compound; case; method; remark; result
amorphous In-Zn oxide (In:Zn = 1:5); "Zn atom (bonded to 4 O; 3.50 Å from the defect) at interstitial H (charge +1; as a hydroxyl; nearest metals Zn at 2.4 Å, Zn at 2.4 Å, Zn at 2.5 Å, Zn at 2.6 Å and Zn at 2.7 Å)"; HSE06 on r2SCAN geometries; "such values missed their lab check; a learned potential made the glass; includes a lasting rearrangement of the glass"; ⁶⁷Zn quadrupolar coupling constant C_Q -7.2 MHz
Si-terminated Mo₃Si(110) with one Mo atom 1.5 Å below the surface replaced by Pd; palladium relaxes away from the ideal site; rev-vdW-DF2; -; "signed vertical distance of Pd above the clean slab's top atoms 0.05 Å; distance of Pd from the ideal lattice position 1.58 Å; shortest Pd–Si distance 2.34 Å; shortest Pd–Mo distance 2.75 Å; net Bader charge of Pd -0.72 e; largest host-lattice atomic displacement u_max 0.19 Å"
Ni atom inserted into amorphous ZrSiO₄; averaged over cells with only the lowest-energy site of each counted; HSE06 on r2SCAN geometries; "not checked against measurements; a learned potential made the glass; charge or spin leaves the guest in some cells; an electronic state is unsure; this method may prefer other sites"; (2+/3+) triple donor level above the valence band 0.42 eV
monoclinic gallium oxide; Cd at the Ga position (Cd(Ga)), charge 0, spin 1/2, on the Ga site with 6 O at a mean 2.00 Å, about C1 symmetry, nucleus: Cd with 6 O at 2.11 to 2.26 Å, part of the defect, 2.17 Å from the atom with the most spin; HSE06 hybrid DFT; the isotropic part lacks core polarization; "Fermi contact coupling constant of ¹¹¹Cd 435 MHz; axial part (A∥ − a_iso)/2 of the cadmium-111 hyperfine interaction -55.9 MHz"
gas-phase dissociation BMe3(SMe2) → BMe3 + Me2S; -; B2GP-PLYP-D3(BJ)//ωB97X-D3(BJ); not checked against measurements; energy required to break the bond at T = 0 K 0.29 eV
AlH(acac) adsorbed on Al/Cu-terminated θ-CuAl2(101); acac: acetylacetonate; rev-vdW-DF2; -; "q_ads (Bader) -1.01 e; ΔΦ_ads at an area of 1.41 nm² per adsorbate -0.34 eV; highest-frequency harmonic mode of the adsorbate 3064 cm⁻¹"
transition state of the gas-phase addition Nb((CH3)3CN)(N(CH3)2)3 + BH3 → NbH(BH2NC(CH3)3)(N(CH3)2)3; singlet pathway, elementary step 2 of 2; ωB97X-D3(BJ); -; "abs(ν_imag) 159 cm⁻¹; internuclear distance R(Nb–B) of the additional bond between the two reactant fragments 2.45 Å; MBO(Nb–B) for the additional bond between reactants 1 and 2 0.29; internuclear distance R(Nb–H) of the additional bond between the two reactant fragments 2.30 Å; MBO(Nb–H) for the additional bond between reactants 1 and 2 0.15; q_Hirshfeld (first reactant fragment) 0.16 e"
amorphous In-Ga oxide (In:Ga = 3:1); In atom (bonded to 6 O at 2.07 to 2.52 Å), defect-free, quenched sample 7; HSE06 on r2SCAN geometries; "such values missed their lab check, which had only other elements; a learned potential made the glass"; ¹¹⁵In quadrupolar coupling constant C_Q -175 MHz
a-InGaO (In:Ga = 1:5); "Ga atom (bonded to 4 O; 3.89 Å from the defect) at an O vacancy holding one H (charge -1; as H on metal; the missing O was bonded to 3 Ga; nearest metals Ga at 1.9 Å, Ga at 2.1 Å, Ga at 2.2 Å, Ga at 3.2 Å and Ga at 3.3 Å)"; HSE06 on r2SCAN geometries; "such values missed their lab check; a learned potential made the glass; metals trap two of the electrons, and in HSE06 such forms are almost never as stable as charge +1"; C_Q (e²qQ/h) of ⁷¹Ga -17.0 MHz
one S atom on free-standing monolayer 1H-MoS2 with O in place of one S of the upper face; -; HSE06-D3(BJ) on r2SCAN+rVV10 geometries; "barely checked against measurements; a lower state that displaces an atom of the sheet isn't counted"; "Eb (most stable site, vs. free atom, positive when bound) 2.06 eV; energy of the deepest site relative to adsorption on the pristine sheet 0.02 eV"
adsorbed Mg cluster of size n = 5 on Ag(111); energetically preferred 3D or upright adsorption geometry; r2SCAN+rVV10; -; "shortest Mg-Mg distance in the cluster 2.99 Å; d_min(Ag_surf) 2.71 Å; μ_spin(cluster), Hirshfeld 0.0 Bohr magnetons; cluster adhesion energy referenced to the unrelaxed gas-phase cluster in its supported shape (positive means bound) 6.50 eV"
Mg at the fcc Cu Σ7(111) twist grain boundary; area per solute atom of 1.16 nm²; RPBE; the same calculation in r2SCAN missed its lab check; energy change on moving the solute from a substitutional site in bulk Cu to the most stable segregation site -0.17 eV
clean platinum (111) surface; ordered monolayer of the sulfonic acid C8H18O3S (R-SO3H → RSO3* + ½ H2, R = octyl), molecules packed at 4.28 per nm², 2 to a cell; rev-vdW-DF2; "this kind of calculation missed its lab check; such tilts were far too large; includes a rearrangement of the surface"; mean θ_tilt (tail axis to surface normal) 40 degrees
Ru at the Σ5 (001) twist grain boundary in bcc Mo; substituting for Mo, 2.01 solute atoms per nm²; LAK + Landauer transport; "the same calculation in r2SCAN missed its lab check on pure metals' clean boundaries; may not be converged"; "solute-induced increase in specific grain boundary resistance 0.090 fΩ m²; area-specific resistance 1.28 fΩ m²; mean reflection coefficient for electrons 60.5 %; Landauer G/A 0.4726 ×10¹⁵ S/m²"
amorphous indium zinc oxide (In:Zn = 2:1 in atomic ratio) with interstitial oxygen; at a site where it rests at charge 0 as a peroxide ion, with O bonded to In at 2.26 Å, In at 2.31 Å, In at 2.34 Å, and O bonded to In at 2.22 Å, In at 2.33 Å, Zn at 2.47 Å, Fermi level at the conduction band minimum, against ½O2; HSE06 hybrid DFT; "a learned potential made the glass; not checked against measurements, and a related check on crystals missed; a single hole may be bound too weakly; one site in one model; includes a lasting rearrangement of the glass"; defect formation energy E^f[X^q] for q = -1 0.24 eV
amorphous InGaZnO₄ with 6.9 OH/nm²; "band of the C-C stretch of CH3 bonded to C (mixed with the rock of CH3 bonded to C; the 2nd highest in wavenumber of 3 such; one mode per cell) at the reacting site before the step O-H* + O-SiH2(NHtBu)* → (O)2SiH2* + tBuNH2 (earlier: SiH2(NHtBu)2 binds at O-H and loses NHtBu as tBuNH2), cell area 1.2 nm²"; rev-vdW-DF2; "such values missed their lab check in r2SCAN+rVV10; one small patch, and a learned potential made the glass"; ν̃_harm 894 cm⁻¹